First-principles data

Ni3Y2Si5 (Ibam, #72) / time-dependent r2SCAN / TDDFT principal electron energy-loss peak position: 18.6 eV
Al3Zr5 (I4/mcm, #140) / time-dependent r2SCAN / TDDFT principal electron energy-loss peak position: 16.3 eV
Y5BS4 (C2/m, #12) / time-dependent r2SCAN / TDDFT principal electron energy-loss peak position: 18.2 eV
RuCoCaO5 (P-1, #2) / time-dependent r2SCAN / TDDFT principal electron energy-loss peak position: 35.7 eV
Ti4AlN3 (P63/mmc, #194) / time-dependent r2SCAN / TDDFT principal electron energy-loss peak position: 16.6 eV
Ir2La5O12 (C2/m, #12) / time-dependent r2SCAN / TDDFT principal electron energy-loss peak position: 31.2 eV